SiH2CH3/MoSi2(10-11) (hexagonal phase, Si termination); rev-vdW-DF2 (remark: some starts fell apart, so it may be short-lived); net Bader charge of the adsorbate -0.05 e; adsorption-induced work function shift Δφ for a surface area of 1.07 nm² per adsorbate -0.49 eV; highest harmonic vibrational frequency of the adsorbate 3027 cm-1
Al(EtCp)(CH3) adsorbed on Al-terminated RuAl(100); rev-vdW-DF2; net Bader charge of the adsorbate -1.04 e; adsorption-induced work function shift Δφ for a surface area of 1.07 nm² per adsorbate -0.04 eV; highest harmonic vibrational frequency of the adsorbate 3072 cm-1
Al(CH2CHCH2) adsorbate on the Al/Ni-terminated NiAl(110) facet; rev-vdW-DF2; net Bader charge of the adsorbate 0.81 e; adsorption-induced work function shift Δφ for a surface area of 0.94 nm² per adsorbate -0.53 eV; highest harmonic vibrational frequency of the adsorbate 3132 cm-1
SiMe2Cl2 adsorbed on bare NiSi(010), in the setting Pnma, whose b is the shortest axis, not dissociated, surface concentration 0.89E14 cm-2; r2SCAN+rVV10 (remark: the thin slab distorts; the surface is metastable, as it has a lower form; at best metastable, as a reacted form is lower in r2SCAN+rVV10); net Bader charge of the adsorbate 0.00 e; ΔΦ -1.19 eV
SiHF2 adsorbed on C49 TiSi2(021) with Si termination (a < c < b setting); rev-vdW-DF2; net Bader charge of the adsorbate -0.44 e; adsorption-induced work function shift Δφ for a surface area of 1.36 nm² per adsorbate 0.15 eV; highest harmonic vibrational frequency of the adsorbate 1760 cm-1
pyridine adsorbed on Ru(0001), with a full layer of H in fcc hollows, not dissociated, surface concentration 0.99E14 cm-2; r2SCAN+rVV10; net Bader charge of the adsorbate 0.01 e; ΔΦ -0.23 eV
cyclo[C(CH2CH3)CH2CH2CH2CH2CH2] adsorbed on Mo(111); rev-vdW-DF2; net Bader charge of the adsorbate -0.46 e; adsorption-induced work function shift Δφ for a surface area of 1.2 nm² per adsorbate -0.60 eV; highest harmonic vibrational frequency of the adsorbate 3002 cm-1
RhCl2 adsorbed on Rh(211) already carrying 5.6 CO adsorbates per square nanometre, periodic surface cell of 1.07 square nanometres; rev-vdW-DF2; net Bader charge of the adsorbate -0.42 e; Δφ on adsorption -0.04 eV; highest harmonic vibrational frequency of the adsorbate 216 cm-1